Simulation summary

Zn2InSbO6 in R3 was studied in r2SCAN meta-GGA, where its net magnetic moment equals 0.00 μB per atom.
Within r2SCAN meta-GGA, Fe$_{3}$NiP$_{2}$ in No. 25 (remark: the magnetic order is undecided) is found to have a net magnetic moment of 0.00 μB per atom.
LaMnSbO$_{6}$ in No. 149 was studied in r2SCAN meta-GGA, where its bulk modulus equals 154 GPa.
Within HSE06 hybrid DFT, K$_{6}$MgO$_{4}$ in No. 186 is found to have a calculated least direct gap of 3.22 eV.
barite-type BaCrO$_{4}$ was studied in HSE06 with spin-orbit coupling, where its excess of the least direct gap over the band gap by HSE06 with spin-orbit coupling equals 0.02 eV and its narrowing of HSE06's band gap by spin-orbit coupling equals 0.00 eV.
Within r2SCAN+U, SrCuF4 in I4/mcm is found to have a density of 4.45 g/cm³ and an energy above competing phases of -9 meV/atom.
W$_{3}$Sb$_{2}$O$_{12}$ in No. 14 was studied in HSE06, of the electrons alone, at long wavelengths, where its birefringence equals 0.117 and its refractive index equals 1.972.
Within r2SCAN meta-GGA, NaSH in No. 11 is found to have a net magnetic moment of 0.00 μB per atom.